First-principles data

Formula  Space group  Method  Formation energy per atom [eV atom⁻¹]
V3Si5C8  P3m1  DFT (r2SCAN)  -0.11
CoNiB2  Amm2  PET-OMat-S (machine-learned potential)  -0.29